First-principles data

formula & space group & case & functional & remark & result \\
\hline
alpha-quartz SiO2 & P3221 & vacancy of Si, net spin 0 μB at charge 0 and 1 μB at charge -1, in a metastable form at charge 0 & DFT-HSE06 & may be a broken-symmetry spin state; one charge is never the lowest (negative U); such energies were too low in their lab check & vertical emission energy for recombination of a conduction band electron with the defect in charge state 0 2.97 eV; Franck-Condon photoionization energy for electron release from charge -1 6.44 eV; photon energy of vertical emission on hole capture at charge -1, if radiative 1.39 eV; vertical photoionisation energy for hole release from charge state 0 4.85 eV \\
Ga-Zn-O in the amorphous phase (Ga:Zn at. ratio 2:1) & - & H atom (neighbours Zn at 1.75 Å (which has 3 O), Ga at 1.88 Å (4 O); nearest O at 2.55 and 2.59 Å; H at 1.77 Å) with the most spin in its sphere at an O vacancy holding two H (charge +1; as two H on metals; the missing O was bonded to 2 Ga and 1 Zn; nearest metals Zn at 1.8 Å, Ga at 1.9 Å, Ga at 2.2 Å, Ga at 3.0 Å and Ga at 3.3 Å) & LAK on r2SCAN geometries & a learned potential made the glass; the structure isn't a minimum in HSE06; this form is never the stable one in HSE06 & isotropic hyperfine coupling a_iso(¹H) 687 MHz; ¹H hyperfine coupling tensor principal component (smallest in magnitude) 682 MHz; principal ¹H hyperfine coupling constant of intermediate magnitude 686 MHz; largest-magnitude principal value of the ¹H hyperfine tensor 693 MHz \\
monoclinic SrCu₂Sn₂ & C2/m & r2SCAN-relaxed structure, b < c < a & PBEsol + Boltzmann transport with a constant mean free path & the same calculation in r2SCAN missed its lab check & single-band carrier concentration at 295 K from the absolute value of the mean RH 2.79 ×10²² cm⁻³; carrier Hall mobility normalised to a mean free path of 1 nm at 295 K 1.46 cm²/Vs \\
a-InGaZnO₄ obtained at a quenching rate of 3 K ps⁻¹ & - & O atom (bonded to 1 In and 2 Ga; 3.84 Å from the defect) at an O vacancy holding two H (charge +2; as one H on metal and a hydroxyl; the missing O was bonded to 1 In, 1 Ga and 1 Zn; nearest metals In at 2.0 Å, Ga at 2.0 Å, Zn at 2.5 Å, Zn at 2.9 Å and Ga at 2.9 Å) & DFT-r2SCAN & such values missed their lab check; a learned potential made the glass & ¹⁷O quadrupolar coupling constant C_Q 3.46 MHz; EFG tensor asymmetry 0.43 \\
cubic gallium arsenide & F4̄3m & slip by 1/2[11̄0] on the (111) plane, shuffle set, 3% tensile strain normal to the slip plane, including work against the constant normal stress & DFT-r2SCAN & not checked against measurements & unstable stacking-fault energy, relaxed only along the normal 1304 mJ/m²; normalised shear displacement at the peak of the γ-line, out-of-plane relaxation only 0.5; theoretical shear strength from the maximum slope of the γ-surface slip path, with relaxation only perpendicular to the slip plane 10.79 GPa \\
SrPd3O4 & Pm-3n & r2SCAN structure & DFT-r2SCAN & it has a gap, or nearly one, in some functional, so may be no metal & ρ₀λ product (constant mean free path approximation) 111 ×10⁻¹⁶ Ω m² \\
gas-phase reaction CoBr2 + SiH4 → CoHBr + SiH3Br & - & - & CCSD(T)//PBE0-D3(BJ) & not checked against measurements & reaction enthalpy at 298 K 85.4 kJ mol⁻¹ \\
bare TiN(100) surface & - & reaction Mo(PhEt)2 → Mo(PhEt)* + PhEt* (Mo(PhEt)2 = bis(ethylbenzene)molybdenum), 1.16 nm² supercell & rev-vdW-DF2//r2SCAN+rVV10 & not checked against measurements; a structure isn't fully relaxed & reaction energy with the products still adsorbed, referenced to the separated reactants -1.91 eV \\
electron-impact dissociative attachment of SbCl₃(OH₂) gas forming SbCl₂(OH₂) and Cl⁻ & - & - & PBE0-D3(BJ)//ωB97X-D3(BJ) & not checked against measurements & reaction threshold energy from thermochemistry at 0 K -0.09 eV \\
Al(CH₃)₂Cl* → Al(CH₃)₂* + Cl* on Mo(321) & - & - & harmonic transition-state theory on RPBE//rev-vdW-DF2 & it probably has a faster way to split; no saddle, as the path falls straight to the products & common logarithm of the rate constant of the back reaction in s⁻¹ per site, at 300 °C and unit coverages 3.4; log10 of the reactive sticking coefficient at 300 °C 0.0 \\
a-HfO₂ slab with 6.7 surface OH per nm² & - & reaction OH* + BuPO3H2 → O2P(OH)Bu* + H2O (BuPO3H2 = butylphosphonic acid), 1.19 nm² supercell, gas pressure 10 Pa & transition-state theory on rev-vdW-DF2//r2SCAN+rVV10 & this method missed its lab check on sticking probabilities; a higher saddle may lie on the way; a lower path may exist; one patch of a glass that a learned potential made; with estimated vibrations & lg(r_net / s⁻¹) per site, competing pathways excluded, T = 150 °C 4.3; lg(r_net / s⁻¹) per site, competing pathways excluded, T = 250 °C 4.3; lg(r_net / s⁻¹) per site, competing pathways excluded, T = 350 °C 4.3; lg(r_net / s⁻¹) per site, competing pathways excluded, T = 450 °C 4.2 \\
O interstitial in an amorphous In-Zn mixed oxide (In:Zn = 1:2 by moles of metal) & - & at a site where it rests at charge 0 as a peroxide ion, with O bonded to In at 2.18 Å, In at 2.23 Å, In at 2.32 Å, and O bonded to Zn at 2.02 Å, Zn at 2.05 Å, Zn at 2.27 Å, Fermi level at the conduction band minimum, against ½O2 & DD-PBE0 & a learned potential made the glass; not checked against measurements, and a related check on crystals missed; one site in one model & formation energy in charge state -2 -0.98 eV \\
initially bare Si0.5Ge0.5(100), with buckled dimers (p(2×2)), after adsorbing 1.6 HF per nm² & - & reaction HF(g) → HF(surface, split or whole), 1.23 nm² cell & (RPA+rSE)@PBEsol//r2SCAN+rVV10 & r2SCAN+rVV10 missed its lab check on metals; one random arrangement of the alloy & cumulative average reaction energy up to this coverage, starting from zero -2.77 eV \\
Gd-substituted Ga₀.₇₅Sc₀.₂₅N in the zinc blende structure, with a Gd cation site fraction of 2.08% & - & relaxed lattice parameters and positions (zero stress), one Ga₃₅Sc₁₂GdN₄₈ SQS, no configurational averaging & HSE06 on r2SCAN+rVV10 geometries & not checked against measurements & energy relative to the wurtzite-type (B4) structure 63.0 meV per formula unit \\
a regular O atom near the interface of amorphous SiO2 on amorphous InGaZnO4 & - & 6.4 Å into the amorphous InGaZnO4 from interface 1, total charge +1, reaction: O-H → H on another O, sought towards the channel's middle & r2SCAN + harmonic transition-state theory & one path at one site in one model; only H's modes are counted; no tunnelling; not checked against measurements & kH/kD for the reverse reaction at 125 °C 3.8; kH/kD for the reverse reaction at 400 °C 2.4 \\
In_B–H_ad complex in free-standing monolayer h-BN & - & - & r2SCAN+rVV10 & depends on the cell's size; not checked against measurements & formation energy when neutral (from solid In, H2 gas and α-B) 5.34 eV \\